First-principles data

Task: estimate the LAK on r²SCAN geometries result for an O atom (bonded to 2 In and 1 Zn at 1.94 to 2.25 Å) in amorphous indium-zinc oxide (1:5 In:Zn) (defect-free, quenched sample 6) (remark: such values missed their lab check; a learned potential made the glass).
Answer: ¹⁷O quadrupole coupling constant (C_Q) -2.38 MHz